Calculated properties

otherwise hydrogen-covered silicon (110) face, band of the Si-H stretch of SiH2 bonded to Cl and Si (2 modes per cell) at the reacting site before the step SiH2Cl* → SiH* + HCl(g) (at two bonded surface atoms (Si-SiH2Cl and Si-H)), simulation cell of 1.3 nm² / PBEsol / harmonic wavenumber (intensity-weighted mean): 2147 cm-1
β-Si3N4(0001) (NH2: 6.0 nm⁻², NH: 6.0 nm⁻²), band of the symmetric Si-Cl stretch of Cl bonded to Si (mixed with the skeletal bend at Si bonded to C, two Cl and N; one mode per cell) at the reacting site after the step N-H* + Si(nPr)Cl3 → N-Si(nPr)Cl2* + HCl, simulation cell of 1.5 nm² / PBEsol (remark: such values missed their lab check in r2SCAN+rVV10; the product may have lower forms; less sure, as it couples to atoms that were held) / harmonic wavenumber: 469 cm-1
carbon (Fd-3m), interstitial H atom (H_i), charge -1, D3d symmetry, local vibrational mode: the 2nd highest of 2, a bend or wag of H across its bonds to C and C, 2-fold degenerate / RPBE at r2SCAN's lattice / harmonic wavenumber: 1453 cm-1
monoclinic hafnia (P21/c), H–F defect pair (H_i–F_i), charge 0, C1 symmetry, local vibrational mode: the 2nd highest of 2, a bend or wag of H across its bond to O / RPBE at r2SCAN's lattice / harmonic wavenumber: 890 cm-1
Q³ α-cristobalite SiO2(101) surface (4.9 SiOH nm⁻²), band of the symmetric Si-O stretch of O bonded to two Si (mixed with the symmetric Si-C stretch of CH3 bonded to Si; rock of CH3 bonded to Si; one mode per cell) at the reacting site after the step O-H* + SiMe2(NMe2)2 → O-SiMe2(NMe2)* + HNMe2, simulation cell of 1.6 nm² / r2SCAN+rVV10 (remark: such values missed their lab check in r2SCAN+rVV10; the product may have lower forms; less sure, as it couples to atoms that were held) / harmonic wavenumber: 725 cm-1
fluorinated rutile TiO2(110), with 5.2 terminal F and 5.2 bridging F per nm², band of the skeletal bend at Ti bonded to two F and four O (mixed with the symmetric Ti-F stretch of F bonded to two Ti; motion of the slab's own bonds; 3 modes per cell), 1.1 nm² cell / r2SCAN+rVV10 (remark: such values missed their lab check in r2SCAN+rVV10; one of several forms of this termination; less sure, as it couples to atoms that were held) / harmonic wavenumber (intensity-weighted mean): 546 cm-1
gaseous HSO2⁺, singlet, rearranged, cation of: hydridodioxosulfur / ωB97X-D3(BJ) / harmonic wavenumber (mode 1 of 6 in ascending order): 487 cm-1 / harmonic wavenumber (mode 2 of 6 in ascending order): 547 cm-1 / harmonic wavenumber (mode 3 of 6 in ascending order): 969 cm-1 / harmonic wavenumber (mode 4 of 6 in ascending order): 1026 cm-1 / harmonic wavenumber (mode 5 of 6 in ascending order): 1460 cm-1 / harmonic wavenumber (mode 6 of 6 in ascending order): 3620 cm-1
zinc-blende SiGe (F-43m), vacancy of Si next to interstitial H, an ordered alloy, charge -1, C3v symmetry, local vibrational mode: the 2nd highest of 2, a bend or wag of H across its bond to Ge, 2-fold degenerate / RPBE at r2SCAN's lattice (remark: the ground state's spin is unsure; another spin is lower in r2SCAN) / harmonic wavenumber (64-site cell, one k-point): 479 cm-1
alpha-Al2O3 (R-3c), interstitial H next to interstitial H, charge +2, C1 symmetry, local vibrational mode: the highest of 6, mainly a stretch of O-H / r2SCAN (remark: rough, as the stretch pulls hard on its neighbours) / harmonic wavenumber: 3257 cm-1 / harmonic wavenumber (D in place of H at both of the defect's H): 2373 cm-1 / harmonic wavenumber (¹⁸O in place of ¹⁶O at an O 0.99 Å from the defect's H): 3247 cm-1
otherwise H-covered Ge(110), band of the antisymmetric Ge-H stretch of GeH3 bonded to Ge (2 modes per cell) at the reacting site after the step GeH4(g) → GeH3* + H* (at two bonded surface atoms (bare Ge and bare Ge)), 1.4 nm² cell / PBEsol (remark: the product may have lower forms) / harmonic wavenumber (intensity-weighted mean): 2073 cm-1
2H-molybdenum disulphide, H–Nb defect pair (H_i–Nb_Mo), 2H polytype, at the measured lattice, charge 0, Cs symmetry, local vibrational mode: the 3rd highest of 3, a bend or wag of H across its bond to S / r2SCAN (remark: the structure may be metastable in r2SCAN; may lie within the host's longitudinal optical band) / harmonic wavenumber: 481 cm-1
a-Si2N2O with NH2, OH and NH surface densities of 1.7, 3.4 and 3.4 nm⁻², band of the bend of OH bonded to Si (the highest in wavenumber of 3 such; 2 modes per cell), simulation cell of 1.2 nm² / r2SCAN+rVV10 (remark: such values missed their lab check in r2SCAN+rVV10; one small patch, and a learned potential made the glass) / harmonic wavenumber (intensity-weighted mean): 1012 cm-1
gaseous ZrOCl2, name: dichlorooxozirconium / ωB97X-D3(BJ) / harmonic wavenumber (mode 1 of 6 in ascending order): 37 cm-1 / harmonic wavenumber (mode 2 of 6 in ascending order): 101 cm-1 / harmonic wavenumber (mode 3 of 6 in ascending order): 198 cm-1 / harmonic wavenumber (mode 4 of 6 in ascending order): 369 cm-1 / harmonic wavenumber (mode 5 of 6 in ascending order): 433 cm-1 / harmonic wavenumber (mode 6 of 6 in ascending order): 1010 cm-1